formula & space group & theory & bulk modulus [GPa] \\
\hline
MgTlBi & P-62m & r2SCAN+rVV10 & 36 \\
gadolinium oxytelluride & P-3m1 & DFT-r2SCAN & 100 \\
EuRhIn & Pnma & DFT-r2SCAN & 78 \\
ScAl(BO3)2 & R-3 & DFT-r2SCAN & 200 \\